Calculated properties

LaLuO2 in R-3m
functional: r2SCAN
mass density: 9.54 g/cc
ΔE vs. competing phases: 65 meV per atom
cohesive energy: 6.61 eV atom⁻¹
electronic density of states at the Fermi level N(EF): 0.16 per eV per atom

tetragonal CsMgSb in No. 129, elements: metals
functional: r2SCAN
formation energy of the most stable exchange antisite pair: 4.11 eV

monoclinic Hf2Ti4AuC4Cl3 in No. 12
functional: PBEsol
mass density: 7.43 g/cc
ΔE vs. competing phases: 74 meV per atom
electronic density of states at the Fermi level N(EF): 0.24 per eV per atom

cubic LuScC in No. 216
functional: r2SCAN
cell volume per atom: 19.1 Å³/atom

monoclinic BaTiSiO5 in No. 14, (001) surface plane
functional: r2SCAN
surface energy: 0.33 J/m²

orthorhombic Cs2AgVTe4 in No. 70
functional: r2SCAN+rVV10
modulus of rigidity (G): 4.2 GPa
Young's modulus: 11.6 GPa

hexagonal NbOsSb in No. 189
functional: r2SCAN
net magnetic moment μ: 0.00 μB per atom

monoclinic LaTa3O9 in No. 11, (102) surface plane
functional: r2SCAN
surface energy: 1.00 J/m²